Crystal  Space group  System  Theory  Remark  Result
InAl3P2Sb2  Cm, #8  +2% (001) biaxial strain, out-of-plane dimension fixed  DFT-HSE06  -  lowest q = 0 optical phonon frequency ν_opt (minus sign if imaginary) 60.11 cm^-1
MgNi2Ga  P4/mmm, #123  cell parameters taken from MgPd2Ga  HISS  doubtful: it relaxed to a cell whose proportions differ from the given one's by over 8%  total magnetic moment per atom 0.32 μ_B/atom
PtAg  P-3m1  on the lattice of AuAg  DFT-PBEsol  -  electronic density of states near the Fermi level (within about 0.2 eV) 0.872 states/eV per atom; average band velocity magnitude at EF 4.244 10⁵ m/s; unscreened plasma energy averaged over polarisation directions 6.033 eV; bare in-plane plasma frequency ωp,ab 6.552 eV; intraband plasma energy for polarisation parallel to the c axis 4.829 eV; ⟨ρλ⟩ (orientational average) 8.833 10⁻¹⁶ Ω m²
CoNiZnSn  F-43m, #216  -  DFT-HSE06  -  total magnetic moment per atom 0.43 μ_B/atom
Sc3Ni2Cd  P4/mmm, #123  -  LDA (VWN)  -  electronic density of states near the Fermi level (within about 0.2 eV) 0.721 states/eV per atom
Hf3S5Te  R3, #146  -  MN12-L  -  effective mass of electrons 0.60 m0
Al2SSe2  Cc, #9  biaxial ε∥ = +2%, (010) plane  DD-r2SCANH  -  calculated smallest direct gap 4.336 eV
La2MnCoSi6  Amm2  -  BLYP  doubtful: it includes the strain energy of another functional's geometry  LaMnSi3–LaCoSi3 mixing energy (I4mm endmembers as reference) -3.229 meV/atom
In3Al2As4Sb  R3m, #160  cell parameters taken from Ga3Al2As4Sb  TM  -  electronic density of states near the Fermi level (within about 0.2 eV) 0.071 states/eV per atom
CsLiSe  P-6m2, #187  -  PBEsol+D3(BJ)  -  V/N 28.2 Å³ per atom
YCu2Si2  I4/mmm, #139  -  PET-OMAD-S (machine-learned potential)  -  incompressibility 116 GPa
CdHgZn2Te4  P3m1  -  DFT-PBEsol  -  lowest q = 0 optical phonon frequency ν_opt (minus sign if imaginary) 20.14 cm^-1
La2Rh4NiPdB2  I4/mmm, #139  +1.5% strain applied along the [001] axis  DFT-r2SCAN  -  lowest q = 0 optical phonon frequency ν_opt (minus sign if imaginary) 44.36 cm^-1
SrCaAlGa  F-43m, #216  -  DFT-PBEsol  -  ΔEf -0.26 eV atom⁻¹
FrNa3I4  Cmmm, #65  -  DFT-PBEsol  -  ε(0) 13.9
Ta5Pt  C2/m, #12  -  r2SCAN+SOC  -  V/N 17.4 Å³ per atom